Formula; Space group; Case; Functional; Remark; Result
In2SSe; P3m1, #156; -; PBE+D3(BJ); -; computed band gap 0.50 eV
Cs2ZrI6; Fm-3m; (111) surface, 20.0 Å film; HSE06@PBE; -; electron affinity 3.10 eV
CGe4Sn; P3m1, #156; (11-20)-oriented surface, slab thickness = 7.8 Å; optB88-vdW; -; ionization potential 4.56 eV
CGe5; P3m1, #156; neutral He at an interstitial site, Ge-rich case, periodic cell with 24 atoms; SCAN; doubtful: it includes the strain energy of another functional's geometry; defect formation energy 0.89 eV